{"compound": "Si₂TeSe₃", "space_group": "Cm", "method": "r2SCAN+rVV10", "dν/dP of the highest-wavenumber mode [cm-1/GPa]": 0.8, "mode Grüneisen parameter of the highest-frequency phonon": 0.02, "lowest mode gamma of vibrations at 50 cm-1 or higher": -0.11, "elastic bulk modulus [GPa]": 11}
{"compound": "NiLaSi₂", "space_group": "Cmcm", "method": "r2SCAN meta-GGA", "dν/dP of the highest-wavenumber mode [cm-1/GPa]": 6.3, "mode Grüneisen parameter of the highest-frequency phonon": 1.99, "lowest mode gamma of vibrations at 50 cm-1 or higher": 1.1, "elastic bulk modulus [GPa]": 114}
{"compound": "Rh₆MgAs₄", "space_group": "P-6m2", "method": "r2SCAN meta-GGA", "dν/dP of the highest-wavenumber mode [cm-1/GPa]": 3.0, "mode Grüneisen parameter of the highest-frequency phonon": 2.03, "lowest mode gamma of vibrations at 50 cm-1 or higher": 1.6, "elastic bulk modulus [GPa]": 190}
{"compound": "SnMoF6", "space_group": "C2/m", "method": "r2SCAN+U", "dν/dP of the highest-wavenumber mode [cm-1/GPa]": 3.3, "mode Grüneisen parameter of the highest-frequency phonon": 0.06, "lowest mode gamma of vibrations at 50 cm-1 or higher": -0.6, "elastic bulk modulus [GPa]": 10}